Q: What does LDA give for the Li$_2$CrO$_3$(010) surface (space group Cc) (8.4 Å film)?
A: The net magnetic moment is 0.3 μB/atom.

Q: What does PBE give for the CoPt$_2$Ni(110) surface (space group Pmmm) (4.4 Å film)?
A: The net magnetic moment is 0.9 μB/atom.

Q: What does optB86b-vdW give for AgRh (space group P4/mmm)?
A: The net magnetic moment is 0.3 μB/atom.

Q: What does PBEsol give for the ThCo$_2$Si$_2$(100) surface (space group I4/mmm) (8.0 Å film)?
A: The net magnetic moment is 0.0 μB/atom.